DFT results

orthorhombic Ca2Au4Al3 in Cmce, #64
functional: r²SCAN
compression modulus: 89 GPa

orthorhombic Ag2SnGeS4 in Pmn21, #31
functional: r²SCAN
compression modulus: 44 GPa

monoclinic Ce(SO4)(OH) in P21/c, #14
functional: r2SCAN+U
compression modulus: 82 GPa

rhombohedral Sc6WO12 in R-3, #148
functional: r²SCAN
compression modulus: 181 GPa

triclinic CuC3N3H4Br in P-1, #2
functional: r2SCAN+rVV10
compression modulus: 25 GPa

triclinic Cu3Mo2O9 in P-1, #2
functional: r²SCAN
compression modulus: 48 GPa

tetragonal La5Mg4Zn4 in I4/m, #87
functional: r²SCAN
compression modulus: 42 GPa

rhombohedral Ca2Pd6GeB in R-3m, #166
functional: r²SCAN
compression modulus: 116 GPa

orthorhombic Hf3O3N2 in Cmc21, #36
functional: r²SCAN
compression modulus: 193 GPa

trigonal Sc2C (discandium carbide) in P-3m1, #164
functional: r²SCAN
compression modulus: 82 GPa

trigonal Sr5Nb4O15 in P-3m1, #164
functional: r²SCAN
compression modulus: 132 GPa

cubic CaLaAl4 in F-43m, #216
functional: r²SCAN
compression modulus: 65 GPa

monoclinic Li2ZnGeO4 (lithium zinc germanate) in Pc, #7
functional: r²SCAN
compression modulus: 91 GPa

monoclinic GeAsSe in C2/m, #12
functional: r2SCAN+rVV10
compression modulus: 27 GPa

monoclinic Hf2Nb3P2 in C2/m, #12
functional: r²SCAN
compression modulus: 178 GPa

monoclinic AgSbH2Cl8 in C2/m, #12
functional: r2SCAN+rVV10
compression modulus: 13 GPa

La2Ir4CuP3 in P-4m2
functional: r²SCAN
compression modulus: 187 GPa

hexagonal Mg3Ir3Ga2B in P-62m, #189
functional: r²SCAN
compression modulus: 152 GPa

YTiAl4 in F-43m
functional: r²SCAN
compression modulus: 96 GPa

monoclinic Zr2Ta3Ge4 in P21/c, #14
functional: r²SCAN
compression modulus: 174 GPa

BaTa2O6 in P4/mmm
functional: r²SCAN
compression modulus: 213 GPa

orthorhombic Ca2Ni2Rh3B4 in Fmmm, #69
functional: r²SCAN
compression modulus: 169 GPa

monoclinic Sr6TiRu2O12 in C2/m, #12
functional: r²SCAN
compression modulus: 142 GPa

Na2TlSbCl6 in R3
functional: r2SCAN+rVV10
compression modulus: 20 GPa

monoclinic Nb2MnSi2 in C2/m, #12
functional: r²SCAN
compression modulus: 182 GPa

monoclinic Li2Ba2ThSe5 in C2/m, #12
functional: r2SCAN+rVV10
compression modulus: 38 GPa

trigonal BaGa2H2 in P-3m1, #164
functional: r²SCAN
compression modulus: 46 GPa

hexagonal Rh2SbTe in P-6m2, #187
functional: r²SCAN
compression modulus: 144 GPa

monoclinic C12H8B2Br2O2 in P21/c, #14
functional: r2SCAN+rVV10
compression modulus: 14 GPa

monoclinic YbFeGe in C2/m, #12
functional: r²SCAN
compression modulus: 52 GPa

hexagonal LuCuSi in P63/mmc, #194
functional: r²SCAN
compression modulus: 106 GPa

Ta4Ir5Sb5 in I-4
functional: r²SCAN
compression modulus: 173 GPa